Calculated properties

Calculations on an O atom (bonded to 3 In; 3.58 Å from the defect) at interstitial H (charge +1; as a hydroxyl; nearest metals Ga at 2.5 Å, In at 2.6 Å, In at 2.8 Å, Zn at 2.8 Å and Ga at 2.8 Å) in InGaZnO$_4$ in the amorphous phase with LAK on r2SCAN geometries (remark: such values missed their lab check; a learned potential made the glass) yield a quadrupole coupling C_Q of ¹⁷O of 4.82 MHz. Calculations on an O atom (bonded to 3 Ga at 1.83 to 1.88 Å) in amorphous In-Ga-Zn oxide (In:Ga:Zn = 1:3:2) (defect-free, quenched sample 1) with DFT (r2SCAN) (remark: such values missed their lab check; a learned potential made the glass) yield a quadrupole coupling C_Q of ¹⁷O of 5.32 MHz and a field-gradient asymmetry η of 0.20. With DFT (r2SCAN), we obtain for an O atom (bonded to 2 In and 1 Ga; 3.27 Å from the defect) at an O vacancy holding one H (charge +1; as H on metal; the missing O was bonded to 3 In and 1 Ga; nearest metals In at 2.2 Å, In at 2.3 Å, Zn at 2.8 Å, In at 2.8 Å and Ga at 3.3 Å) in amorphous mixed oxide of indium, gallium and zinc in the atomic proportions 4:1:1 (remark: such values missed their lab check; a learned potential made the glass; the sign means little, as η is near 1) a quadrupole coupling C_Q of ¹⁷O of 2.85 MHz and a field-gradient asymmetry η of 0.97.